Simulation summary

Ge–O bond cleavage in GeH(GeH3)2–OH (germanium cluster model) by H3PO4 in aqueous solution, plus 3 explicit H2O, etchant conc. 1 M, proceeding associatively
functional: ωB97M-V/SMD//B3LYP-D4
remark: this method missed its lab check
G(reactant complex) − G(separated reactants) at 25 °C: 13.9 kJ/mol
free energy ΔG of the reaction intermediate referenced to infinitely separated reactants (adduct, 25 °C): 5.5 kJ/mol
relative Gibbs energy of the post-reaction complex (25 °C, separated reactants as zero): -5.5 kJ/mol